First-principles data

NiV4GeC2 [P-6m2] | r2SCAN | small-sphere absorption in water over the 400–700 nm range 14 μm²/μm³ | small-sphere absorption in water over the 700–1350 nm range 3.8 μm²/μm³
Ra2EuWO6 [Fm-3m] | r2SCAN | small-sphere absorption in water over the 400–700 nm range 0.04 μm²/μm³ | small-sphere absorption in water over the 700–1350 nm range 9.1 μm²/μm³
ScAg5Se4 [C2/m] | r2SCAN | small-sphere absorption in water over the 400–700 nm range 11 μm²/μm³ | small-sphere absorption in water over the 700–1350 nm range 2.9 μm²/μm³
In3RuY3Ge2 [P-62m] | r2SCAN | small-sphere absorption in water over the 400–700 nm range 9.1 μm²/μm³ | small-sphere absorption in water over the 700–1350 nm range 3.4 μm²/μm³
Rh2YLaGe4 [Immm] | r2SCAN | small-sphere absorption in water over the 400–700 nm range 14 μm²/μm³ | small-sphere absorption in water over the 700–1350 nm range 6.7 μm²/μm³
Ru4AlSi3 [I4/mmm] | r2SCAN | small-sphere absorption in water over the 400–700 nm range 9.4 μm²/μm³ | small-sphere absorption in water over the 700–1350 nm range 14 μm²/μm³
α-V2C | r2SCAN | small-sphere absorption in water over the 400–700 nm range 12 μm²/μm³ | small-sphere absorption in water over the 700–1350 nm range 3.9 μm²/μm³
Al3PdCa4 [Pmm2] | r2SCAN | small-sphere absorption in water over the 400–700 nm range 35 μm²/μm³ | small-sphere absorption in water over the 700–1350 nm range 6.1 μm²/μm³
AlZn2Rh5 [I4/mmm] | r2SCAN | small-sphere absorption in water over the 400–700 nm range 12 μm²/μm³ | small-sphere absorption in water over the 700–1350 nm range 3.0 μm²/μm³
Al2CoFe [P4/mmm] | r2SCAN | small-sphere absorption in water over the 400–700 nm range 18 μm²/μm³ | small-sphere absorption in water over the 700–1350 nm range 6.0 μm²/μm³
Zn6Cu5Pt [Cmmm] | r2SCAN | small-sphere absorption in water over the 400–700 nm range 27 μm²/μm³ | small-sphere absorption in water over the 700–1350 nm range 0.94 μm²/μm³
CoFeHf2 [P4/mmm] | r2SCAN | small-sphere absorption in water over the 400–700 nm range 10 μm²/μm³ | small-sphere absorption in water over the 700–1350 nm range 7.0 μm²/μm³
Sc5Ni4Rh [P4/mmm] | r2SCAN | small-sphere absorption in water over the 400–700 nm range 21 μm²/μm³ | small-sphere absorption in water over the 700–1350 nm range 7.9 μm²/μm³
Sn3In [Immm] | r2SCAN | small-sphere absorption in water over the 400–700 nm range 4.5 μm²/μm³ | small-sphere absorption in water over the 700–1350 nm range 1.9 μm²/μm³
SnRh2LaGe [P4/nmm] | r2SCAN | small-sphere absorption in water over the 400–700 nm range 19 μm²/μm³ | small-sphere absorption in water over the 700–1350 nm range 6.3 μm²/μm³
Al4Pt3Ca2Ge [P-4m2] | r2SCAN | small-sphere absorption in water over the 400–700 nm range 24 μm²/μm³ | small-sphere absorption in water over the 700–1350 nm range 4.6 μm²/μm³
RhCoTe4 [P2/m] | r2SCAN+rVV10 | small-sphere absorption in water over the 400–700 nm range 16 μm²/μm³ | small-sphere absorption in water over the 700–1350 nm range 6.2 μm²/μm³
Zr2Zn3In [Fmmm] | r2SCAN | small-sphere absorption in water over the 400–700 nm range 15 μm²/μm³ | small-sphere absorption in water over the 700–1350 nm range 5.3 μm²/μm³
Mg2RuGa3 [Cmcm] | r2SCAN | small-sphere absorption in water over the 400–700 nm range 11 μm²/μm³ | small-sphere absorption in water over the 700–1350 nm range 6.1 μm²/μm³
Zn3Rh2La2 [C2/m] | r2SCAN | small-sphere absorption in water over the 400–700 nm range 15 μm²/μm³ | small-sphere absorption in water over the 700–1350 nm range 5.2 μm²/μm³
TiGa3 [I4/mmm] | r2SCAN | small-sphere absorption in water over the 400–700 nm range 8.5 μm²/μm³ | small-sphere absorption in water over the 700–1350 nm range 3.6 μm²/μm³
Al2Pd5 [Ibam] | r2SCAN | small-sphere absorption in water over the 400–700 nm range 19 μm²/μm³ | small-sphere absorption in water over the 700–1350 nm range 5.5 μm²/μm³
YIrSi [Pnma] | r2SCAN | small-sphere absorption in water over the 400–700 nm range 12 μm²/μm³ | small-sphere absorption in water over the 700–1350 nm range 5.5 μm²/μm³
Sc2C [Fd-3m] | r2SCAN | small-sphere absorption in water over the 400–700 nm range 21 μm²/μm³ | small-sphere absorption in water over the 700–1350 nm range 6.1 μm²/μm³